Calculations on LiBa4Y2Cu5O14 in Fmm2, no. 42 with r2SCAN yield a mean Bader basin volume (Li) of 3.0 Å³, a mean Bader basin volume (Ba) of 21.8 Å³, a mean Bader basin volume (Y) of 11.9 Å³, a mean Bader basin volume (Cu) of 10.5 Å³ and a mean Bader basin volume (O) of 12.6 Å³. With r2SCAN, we obtain for Hf3CoAl3Ge2 in P-62m a mean Bader basin volume (Hf) of 15.1 Å³, a mean Bader basin volume (Co) of 25.1 Å³, a mean Bader basin volume (Al) of 8.9 Å³ and a mean Bader basin volume (Ge) of 25.6 Å³. With r2SCAN, we obtain for Zn2As2O7 in C2/c a mean Bader basin volume (Zn) of 9.6 Å³, a mean Bader basin volume (As) of 7.5 Å³ and a mean Bader basin volume (O) of 14.3 Å³. With r2SCAN+U, we obtain for Ni15O28 in P1, no. 1 a mean Bader basin volume (Ni) of 7.0 Å³ and a mean Bader basin volume (O) of 12.4 Å³. With r2SCAN+rVV10, we obtain for La4Sb3 in I-43d a mean Bader basin volume (La) of 25.6 Å³ and a mean Bader basin volume (Sb) of 41.3 Å³. Calculations on BaAuIn2Sn in I4mm, no. 107 with r2SCAN yield a mean Bader basin volume (Ba) of 28.4 Å³, a mean Bader basin volume (Au) of 29.7 Å³, a mean Bader basin volume (In) of 25.2 Å³ and a mean Bader basin volume (Sn) of 32.0 Å³. Calculations on TlHfSe2F in P2_1/m, no. 11 with r2SCAN+rVV10 yield a mean Bader basin volume (Tl) of 29.6 Å³, a mean Bader basin volume (Hf) of 12.6 Å³, a mean Bader basin volume (Se) of 31.9 Å³ and a mean Bader basin volume (F) of 15.9 Å³. Calculations on AgAuSn4 in P2/m, no. 10 with r2SCAN yield a mean Bader basin volume (Ag) of 21.6 Å³, a mean Bader basin volume (Au) of 25.5 Å³ and a mean Bader basin volume (Sn) of 26.3 Å³.